Task: estimate the a symmetry test for piezoelectricity result for K2TeSe2 (space group Immm, orthorhombic).
Answer: size of the longitudinal piezoelectric coefficient d along c 0.0 pC/N, largest coupling of a longitudinal thickness vibration 0.0 %, largest longitudinal piezoelectric strain coefficient 0.0 pC/N, largest longitudinal piezoelectric stress coefficient 0.00 C/m², largest longitudinal piezoelectric voltage coefficient 0 mV m/N and hydrostatic piezoelectric coefficient 0.0 pC/N

Task: estimate the r²SCAN, for one domain at 0 K result for AlBiO3 (space group R3m, rhombohedral).
Answer: size of the longitudinal piezoelectric coefficient d along c 8.0 pC/N

Task: estimate the r²SCAN, for one domain at 0 K result for Na2TlAgF6 (space group R3).
Answer: size of the longitudinal piezoelectric coefficient d along c 7.3 pC/N

Task: estimate the r²SCAN, for one domain at 0 K result for BiYF6 (space group Amm2, orthorhombic).
Answer: size of the longitudinal piezoelectric coefficient d along c 0.9 pC/N

Task: estimate the r²SCAN+rVV10, for one domain at 0 K result for Li6KI7 (space group Cmc21, orthorhombic).
Answer: size of the longitudinal piezoelectric coefficient d along c 23.7 pC/N

Q: What does r²SCAN+rVV10, for one domain at 0 K give for Mg2SrBaS4 (space group Cm, monoclinic)?
A: The size of the longitudinal piezoelectric coefficient d along c is 6.0 pC/N.

Q: What does r²SCAN+rVV10, for one domain at 0 K give for BaI2 (space group P-62m)?
A: The size of the longitudinal piezoelectric coefficient d along c is 0.0 pC/N.

Task: estimate the a symmetry test for piezoelectricity result for Ta3Rb4SbO12 (space group R-3m, rhombohedral).
Answer: size of the longitudinal piezoelectric coefficient d along c 0.0 pC/N, largest coupling of a longitudinal thickness vibration 0.0 %, largest longitudinal piezoelectric strain coefficient 0.0 pC/N, largest longitudinal piezoelectric stress coefficient 0.00 C/m², largest transverse coefficient e31,f of a clamped film 0.00 C/m² and largest longitudinal piezoelectric voltage coefficient 0 mV m/N

Task: estimate the a symmetry test for piezoelectricity result for Rb3TbF6 (space group I4/m).
Answer: size of the longitudinal piezoelectric coefficient d along c 0.0 pC/N, largest coupling of a longitudinal thickness vibration 0.0 %, largest longitudinal piezoelectric strain coefficient 0.0 pC/N, largest longitudinal piezoelectric stress coefficient 0.00 C/m², largest transverse coefficient e31,f of a clamped film 0.00 C/m² and largest longitudinal piezoelectric voltage coefficient 0 mV m/N

Q: What does PBEsol, for one domain at 0 K give for SnSrLi2S4 (space group I-42m, tetragonal)?
A: The size of the longitudinal piezoelectric coefficient d along c is 0.0 pC/N.

Task: estimate the r²SCAN, for one domain at 0 K result for lithium metaborate (space group Pca21, orthorhombic).
Answer: size of the longitudinal piezoelectric coefficient d along c 3.0 pC/N

Q: What does r²SCAN, for one domain at 0 K give for Cd3KCsO4 (space group Cm, monoclinic)?
A: The size of the longitudinal piezoelectric coefficient d along c is 3.5 pC/N.

Q: What does r²SCAN+rVV10, for one domain at 0 K give for CdCa2As2 (space group Cmc21, orthorhombic)?
A: The size of the longitudinal piezoelectric coefficient d along c is 28.4 pC/N.

Q: What does r²SCAN, for one domain at 0 K give for zinc sulfate (space group I-4, tetragonal)?
A: The size of the longitudinal piezoelectric coefficient d along c is 0.0 pC/N.

Q: What does PBEsol, for one domain at 0 K give for Al2LiSe3I (space group Cm, monoclinic)?
A: The size of the longitudinal piezoelectric coefficient d along c is 0.8 pC/N.

Q: What does r²SCAN+rVV10, for one domain at 0 K give for Ti3K5O6F5 (space group P21, monoclinic)?
A: The size of the longitudinal piezoelectric coefficient d along c is 0.0 pC/N.